Relaxed structures from a DFT study of the aqueous cleavage of the In-O bond of InCl2(H2O)-OIn(OH)2(H2O) (a cluster model of In2O3) by HF with H3O⁺; 3 further explicit waters, its parts already together

They can include metastable forms and fragments. Learned potentials proposed many of the starting structures.

The reactants' complex (2 Cl, 1 F, 16 H, 2 In and 9 O atoms, charge +1, singlet), relaxed in B3LYP-D4 in a continuum of water:
30
pbc="F F F"
O -1.921 -1.088 -1.46
In -0.438 0.139 -0.415
O 1.032 1.58 0.432
O -1.852 1.827 -0.093
O -1.026 -0.608 1.511
In -0.88 0.555 3.267
O 1.147 -1.398 -0.563
Cl 1.196 -0.053 4.334
Cl -2.758 0.202 4.695
F 1.552 -1.161 -3.07
O -0.721 -2.42 -3.341
O 2.791 -0.257 1.356
O -0.787 2.366 2.266
O 0.141 0.81 -2.435
H -2.376 -1.712 -0.872
H 0.588 2.063 1.178
H -2.786 1.558 -0.091
H -1.651 2.188 0.823
H 1.892 -1.144 0.031
H 1.478 -1.399 -1.514
H -1.508 -1.637 -2.212
H 0.764 0.093 -2.813
H -1.087 -2.253 -4.224
H 0.178 -1.989 -3.337
H 2.522 -0.406 2.281
H 3.756 -0.16 1.374
H 0.641 1.642 -2.422
H -0.772 -1.536 1.645
H 1.777 1.057 0.826
H -0.893 3.139 2.842

The products' complex (2 Cl, 1 F, 16 H, 2 In and 9 O atoms, charge +1, singlet), relaxed in B3LYP-D4 in a continuum of water:
30
pbc="F F F"
O 1.82 1.996 2.169
In 0.537 0.265 1.44
O -1.384 0.958 2.409
O 1.163 -0.926 2.993
O -0.677 -1.413 0.602
In -0.612 -0.433 -3.067
O -0.025 1.798 -0.054
Cl -1.764 0.612 -4.875
Cl 0.029 -2.707 -3.503
F -2.019 -0.622 -1.553
O -2.712 1.416 0.09
O 1.321 -2.948 -0.436
O 0.901 0.69 -2.229
O 2.102 -0.316 -0.077
H 1.112 -3.121 -1.372
H -1.748 0.298 3.022
H 1.636 -3.791 -0.073
H 1.861 -0.481 3.496
H 0.294 1.51 -0.963
H -1.007 1.877 -0.119
H 1.955 2.02 3.132
H 1.802 0.029 -0.966
H -3.481 1.958 -0.139
H -2.673 0.683 -0.564
H 1.483 2.875 1.924
H -0.05 -2.096 0.252
H 2.061 -1.297 -0.175
H -1.232 -1.144 -0.171
H -2.066 1.095 1.702
H 1.372 1.214 -2.896

An intermediate (2 Cl, 1 F, 16 H, 2 In and 9 O atoms, charge +1, singlet), relaxed in B3LYP-D4 in a continuum of water:
30
pbc="F F F"
O -1.597 1.924 -0.531
In -0.148 0.445 0.328
O -1.96 -0.874 0.586
O -0.655 1.278 2.345
O 0.126 -0.478 -1.603
In 1.953 -1.47 -2.063
O 1.549 1.63 0.08
Cl 2.661 -1.785 -4.34
Cl 3.532 -2.065 -0.294
F 0.859 -3.267 -1.863
O -2.2 3.395 1.659
O -0.609 -3.183 0.31
O 2.788 0.639 -1.932
O 0.862 -1.237 1.451
H -1.88 2.586 0.153
H -2.661 -0.677 -0.057
H -1.116 0.649 2.924
H -1.247 2.071 2.263
H 2.55 1.184 -2.7
H 2.083 1.666 0.889
H -1.235 2.431 -1.276
H 1.788 -1.355 1.158
H -3.129 3.449 1.937
H -1.838 4.288 1.782
H -0.094 -3.298 -0.535
H -0.835 -4.071 0.626
H 0.408 -2.084 1.193
H -0.621 -1.067 -1.798
H -1.679 -1.814 0.423
H 2.343 1.09 -1.118

An intermediate (2 Cl, 1 F, 16 H, 2 In and 9 O atoms, charge +1, singlet), relaxed in B3LYP-D4 in a continuum of water:
30
pbc="F F F"
O 1.508 1.631 2.832
In 0.725 0.374 1.13
O -1.071 0.164 2.463
O 1.508 -1.355 2.374
O -0.162 -0.989 -0.255
In -0.384 -0.555 -2.367
O -0.338 2.136 0.266
Cl -2.879 -0.566 -2.07
Cl -0.267 -0.576 -4.823
F -0.24 1.555 -2.203
O -2.877 1.109 0.732
O -0.229 -2.877 -2.503
O 1.869 -0.581 -2.224
O 2.478 0.553 0.013
H -0.81 -3.3 -3.158
H -1.202 -0.74 2.794
H 1.467 -2.207 1.906
H 2.434 -1.255 2.653
H -0.283 2.01 -0.733
H -1.298 2.038 0.462
H 0.813 2.014 3.395
H 2.73 1.481 -0.104
H -3.752 1.477 0.93
H -2.982 0.586 -0.091
H 2.055 2.381 2.539
H -0.427 -3.314 -1.658
H 2.173 -0.096 -1.372
H -0.983 -1.362 0.101
H -1.883 0.4 1.938
H 2.309 -0.136 -2.966

An intermediate (2 Cl, 1 F, 16 H, 2 In and 9 O atoms, charge +1, singlet), relaxed in B3LYP-D4 in a continuum of water:
30
pbc="F F F"
O -2.466 0.46 -0.431
In -0.878 -1.036 0.067
O -0.264 -0.67 -1.995
O -1.409 -1.436 2.028
O 0.489 0.731 0.679
In 2.586 1.153 -0.508
O -2.076 -2.727 -0.818
Cl 3.02 2.832 1.164
Cl 4.591 1.224 -1.918
F 2.913 -0.779 0.167
O 0.341 0.202 3.219
O -0.905 2.597 -0.677
O 1.131 1.464 -1.982
O 0.906 -2.342 0.218
H -3.121 0.565 0.279
H 0.264 -1.397 -2.364
H -2.336 -1.2 2.187
H 1.078 -0.301 3.598
H -2.74 -3.098 -0.212
H -2.555 -2.505 -1.635
H -0.181 2.384 -1.324
H 1.742 -1.783 0.232
H 0.574 0.639 1.687
H 1.527 1.727 -2.828
H -1.042 3.556 -0.689
H -2.043 1.356 -0.559
H 0.915 -2.876 1.03
H -0.032 1.555 0.504
H -0.343 -0.477 2.952
H 0.312 0.181 -2.073

An intermediate (2 Cl, 1 F, 16 H, 2 In and 9 O atoms, charge +1, singlet), relaxed in B3LYP-D4 in a continuum of water:
30
pbc="F F F"
O -3.057 0.667 0.152
In -1.322 -0.761 -0.278
O -1.121 -0.016 -2.203
O -1.32 -1.295 1.728
O 0.139 1.009 0.345
In 2.314 1.303 -0.609
O -2.815 -2.379 -0.845
Cl 1.8 3.678 -0.243
Cl 4.571 1.532 -1.535
F 2.418 -0.794 -0.618
O 0.564 0.205 2.772
O 2.951 1.033 1.584
O 1.123 1.168 -2.48
O 0.33 -2.178 -0.801
H -3.229 0.794 1.1
H 0.209 0.69 -2.377
H -1.227 -2.257 1.812
H -0.14 -0.476 2.526
H -3.681 -2.29 -0.41
H -3.004 -2.416 -1.799
H 3.699 0.421 1.681
H 1.207 -1.679 -0.736
H 0.267 0.894 1.341
H 1.59 0.711 -3.199
H 2.221 0.653 2.13
H -2.938 1.56 -0.216
H 0.393 -2.918 -0.175
H -0.333 1.854 0.229
H 0.228 0.687 3.544
H -1.838 0.6 -2.417

The products' complex (2 Cl, 1 F, 16 H, 2 In and 9 O atoms, charge +1, singlet), relaxed in B3LYP-D4 in a continuum of water:
30
pbc="F F F"
O -3.343 0.619 1.219
In -1.697 -0.861 0.62
O -0.969 0.623 -0.66
O -2.621 -2.193 1.881
O -0.229 -0.108 2.195
In 2.754 0.8 -0.316
O -2.956 -1.618 -1.149
Cl 4.065 1.918 1.428
Cl 4.465 -0.567 -1.417
F 1.999 -0.742 0.948
O 0.975 2.068 0.274
O 3.133 2.526 -1.787
O 1.268 0.125 -1.885
O 0.026 -2.239 0.026
H -3.805 0.389 2.042
H -1.678 1.071 -1.147
H -2.13 -3.028 1.879
H 0.912 2.189 1.235
H -2.51 -1.579 -2.012
H -3.26 -2.536 -1.05
H -3.036 1.534 1.336
H 0.059 -2.409 -0.93
H 0.693 -0.28 1.867
H 1.377 -0.81 -2.124
H 2.83 2.322 -2.688
H 2.664 3.341 -1.537
H 0.877 -1.781 0.255
H -0.314 -0.596 3.03
H 0.122 1.599 -0.008
H 0.327 0.224 -1.526

The reactants' complex (2 Cl, 1 F, 16 H, 2 In and 9 O atoms, charge +1, singlet), relaxed in B3LYP-D4 in a continuum of water:
30
pbc="F F F"
O 1.83 -1.077 -1.103
In -0.373 1.22 0.467
O 1.349 0.846 1.8
O -0.055 3.432 0.735
O -0.798 -0.849 0.372
In -0.117 -2.272 -1.12
O 0.557 1.234 -1.41
Cl 0.856 -3.799 -2.784
Cl -2.325 -3.382 -0.955
F 2.378 -1.396 1.434
O -2.402 1.825 -0.359
O -0.742 -0.682 -2.64
O 0.823 -3.283 0.694
O -1.509 1.445 2.407
H 1.579 -0.125 -1.255
H 2.057 1.504 1.715
H 0.807 3.754 0.42
H -0.137 3.744 1.653
H 1.346 -4.076 0.493
H 0.831 2.11 -1.718
H 2.19 -1.122 -0.176
H -2.458 1.239 2.344
H -2.34 2.21 -1.25
H -3.012 1.072 -0.445
H -0.442 -0.855 -3.547
H -0.289 0.169 -2.345
H -1.163 0.879 3.119
H -1.689 -1.075 0.682
H 1.783 -0.075 1.675
H 1.464 -2.614 1.096
